DFT results

crystal, symmetry, system, theory, result, measured
stillwellite-type strontium borophosphate, -, "neutral O vacancy (next to 1 P), 24-site supercell, all Δμ = 0 relative to the elemental phases", PBEsol, formation energy E_f 4.35 eV, -
CdSn₂S₃, "Imm2, #44", "neutral interstitial Cd, 30 atoms/cell", rVV10, N(E) within ~0.4 eV of EF 0.082 states/eV per atom, -
aluminium sulphide, "I4₁md, #109", "neutral Al antisite on the S site (2-fold site), 40 atoms/cell", RS-DDH, computed largest energy gap near the Fermi level 2.539 eV; computed highest occupied to lowest unoccupied eigenvalue gap 2.539 eV; net spin magnetization integrated over the cell 1 Bohr magnetons; largest on-site spin moment 0.188 Bohr magnetons, undoped Al2S3 (P61): band gap 4.1 eV
Pt₄S₂Se₃Te₃, "Pm, #6", "neutral Pt vacancy (site 2 of 4), 24 atoms/cell", rMS-RPBEl, N(E) within ~0.4 eV of EF 0.327 states/eV per atom, -
RbAg₃Se₂, "P3̄m1, #164", "Br substitutional on Se, substitution level 1/12", MACE-MPA-0 (machine-learned potential), energy of substitution 0.24 eV, -
Hf4C2SiGe, P-6m2, "(11-20) surface, 4.9 Å film", PBEsol, γ_surf 2.49 J/m², -
ordered CaMg₀.₅Zn₁.₅, "P6₃/mmc, #194", "Cu substitutional on Mg, substitution level 1/6", PET-MAD-S 1.6 (machine-learned potential), energy of substitution 0.01 eV, -
ScRhPt2, P4/mmm, "neutral Pt vacancy, 32-atom cell", SOGGA11, N(E) within ~0.4 eV of EF 0.849 states/eV per atom, -